AgIrF7 (space group Pnma)
functional: r²SCAN0
net spin moment: 0.00 μ_B/atom

AgZnGaS3 (space group Cm)
functional: DFT-HSE06
net spin moment: 0.00 μ_B/atom

NaCaBiF6 (space group P3)
functional: DFT-r2SCAN
net spin moment: 0.00 μ_B/atom

PtGeTe (space group P213)
functional: r²SCAN+rVV10
net spin moment: 0.00 μ_B/atom

CuMg2V2O8 (space group P21/c)
functional: r²SCAN+U
remark: the magnetic order is undecided
net spin moment: 0.08 μ_B/atom

K3Ca(BO3)2 (space group C2/m)
functional: DFT-r2SCAN
net spin moment: 0.08 μ_B/atom

L12 Fe3Al (space group Pm-3m)
functional: DFT-r2SCAN
net spin moment: 1.80 μ_B/atom
measured: Fe3Al (Fm-3m): saturation moment per atom 1.3 μB

chalcopyrite BeSnAs2
functional: r²SCANh
net spin moment: 0.00 μ_B/atom

Sr3Ru2O9 (space group P-1)
functional: DFT-r2SCAN
remark: the magnetic order is undecided
net spin moment: 0.00 μ_B/atom

In4As3P (space group Pmm2)
functional: r²SCAN+rVV10
net spin moment: 0.00 μ_B/atom

Cr8O21 (space group P1)
functional: DFT-r2SCAN
net spin moment: 0.00 μ_B/atom

InGa2P3 (space group Cc)
functional: r²SCAN+rVV10
net spin moment: 0.00 μ_B/atom

Nb4SiTe4 (space group Pbam)
functional: r²SCAN+rVV10
net spin moment: 0.00 μ_B/atom

Ti2Sn3 (space group P4/m)
functional: DFT-r2SCAN
net spin moment: 0.00 μ_B/atom

MgSn2O5 (space group Cmcm)
functional: DFT-r2SCAN
net spin moment: 0.00 μ_B/atom

Ni2CuB (space group Pnma)
functional: DFT-r2SCAN
net spin moment: 0.00 μ_B/atom

LaFeSi (space group P4/nmm)
functional: DFT-r2SCAN
net spin moment: 0.00 μ_B/atom

FeCoB2 (space group P21/m)
functional: DFT-r2SCAN
net spin moment: 0.00 μ_B/atom

bilayer strontium ruthenate (Sr3Ru2O7) (space group I4/mmm)
functional: DFT-r2SCAN
remark: the magnetic order is undecided
net spin moment: 0.34 μ_B/atom

Y2O2(O2) (space group P-3m1)
functional: r²SCANh
net spin moment: 0.00 μ_B/atom

YAgS2 (space group R3m)
functional: HSE06+D3
net spin moment: 0.00 μ_B/atom

ScRu2P2 (space group I4/mmm)
functional: DFT-r2SCAN
net spin moment: 0.00 μ_B/atom

Nb3Bi (space group Pm-3n)
functional: r²SCAN+rVV10
net spin moment: 0.00 μ_B/atom

Cd3Te2S (space group Cc)
functional: HSE06+D3
net spin moment: 0.00 μ_B/atom